Compound; Symmetry; Method; Result
Cd₂(SO₄)(OH)₂; P2₁/c; DFT-HSE06; "theoretical least direct gap 4.86 eV; theoretical band gap with spin-orbit coupling 4.70 eV"
Bi₃CrO₇; C222₁; r²SCAN+U shifted to the HSE06 gap; "refractive index at long wavelengths 3.79; electronic permittivity 14.4; refractive index at 589 nm 1.63; birefringence at long wavelengths 0.473; birefringence at 589 nm 0.143; onset of direct absorption at 1 per μm 0.66 eV"
Sc₄MgRh₃; P4/mmm; DFT-r2SCAN; resistivity times mean free path along worst axis 13.9 ×10⁻¹⁶ Ω m²
Sr₂Ca₃Sb₄; P2₁/c; r²SCAN+rVV10 shifted to the HSE06 gap; "theoretical onset above band gap 0.23 eV; onset of direct absorption at 10 per μm 2.10 eV; direct absorption at 589 nm 10 per μm; efficiency of an ideal solar cell 0.5 μm thick by direct absorption 14.5 %"
Zr₄CoGa₁₂; Im3̄m; DFT-r2SCAN; volume 16.5 Å³/atom
YMg₅Ni₂; Immm; DFT-r2SCAN; "permittivity at 633 nm (ε1) -8.5; permittivity at 633 nm (ε2) 18"
Ho₆Ni₂Ga; Immm; DFT-r2SCAN; "nearest neighbours (Ni–Ni) 2.39 Å; nearest neighbours (Ho–Ni) 2.68 Å; nearest neighbours (Ho–Ga) 2.96 Å"
Pr₂(HPO₃)₃·H₂O; P2₁/c; DFT-r2SCAN; bulk modulus 54 GPa